Within r2SCAN, orthorhombic Mo1 N3 Y1 in #26 is found to have an E_form of -1.08 eV atom⁻¹.

Within r²SCAN+rVV10, triclinic Ag2 Ba1 S3 Si1 Te1 in #1 is found to have an average atomic basin volume of silver from Bader analysis of 21.4 Å^3, an average atomic basin volume of barium from Bader analysis of 26.8 Å^3, an average atomic basin volume of silicon from Bader analysis of 7.5 Å^3, an average atomic basin volume of tellurium from Bader analysis of 36.5 Å^3 and an average atomic basin volume of sulfur from Bader analysis of 28.2 Å^3.

Within r2SCAN, tetragonal Ag4 Sc5 Y1 in #123 is found to have a real part ε1 of the complex permittivity for 633 nm light of -3.2 and an imaginary part of the dielectric function at 633 nm of 10.

Within r2SCAN, orthorhombic Ca1 O3 Tc1 in #62 is found to have an energy separation to the next valence band of the same spin of 0.00 eV.

monoclinic Mg1 N6 Zr5 in #12 was studied in r2SCAN, where its imaginary part of the interband dielectric function at 3 eV equals 2.0 and its imaginary part of the interband dielectric function at 5 eV equals 4.1.

Within r2SCAN, tetragonal Pt5 Si1 Zr1 in #123 is found to have a worst-axis resistivity scaling figure of merit ρ0 × λ of 40.9 ×10⁻¹⁶ Ω m².

tetragonal Al1 Mg1 Pt2 Sr1 in #119 was studied in r2SCAN, where its modulus of rigidity (G) equals 31.1 GPa, its Young's modulus of elasticity equals 83.7 GPa, its Poisson's ratio ν equals 0.35, its density equals 8.56 g cm⁻³, its bulk modulus (K) equals 89.6 GPa and its AU equals 0.12.

tetragonal Fe4 Ir1 Rh15 in #123 was studied in r2SCAN, where its occupation n_3d per Fe atom equals 6.4, its occupied Fe 3d band centre relative to EF equals -3.69 eV, its occupation n_4d per Rh atom equals 8.2, its occupied Rh 4d band centre relative to EF equals -2.96 eV, its occupation n_5d per Ir atom equals 7.8 and its occupied Ir 5d band centre relative to EF equals -3.73 eV.

Within HSE06, Sr2TaMoO6 in P21/c is found to have a calculated lowest direct bandgap of 2.28 eV.

Within r2SCAN, hexagonal La2 Pd6 Sb3 in #189 is found to have a reflectance at 450 nm of 46 %, a reflectance at 550 nm of 54 %, a reflectance at 633 nm of 55 % and a reflectance at 650 nm of 54 %.

rhombohedral S3 Si1 Te4 Y8 in #166 was studied in r²SCAN+rVV10, where its average Y Bader charge equals 1.68 e, its average Si Bader charge equals -2.34 e, its average Te Bader charge equals -1.43 e and its average S Bader charge equals -1.78 e.

monoclinic O6 Pm1 Pr2 Rb3 in #12 was studied in r2SCAN, where its occupation n_2p per O atom equals 5.0 and its mean energy of the filled oxygen 2p states measured from the valence band edge equals -0.85 eV.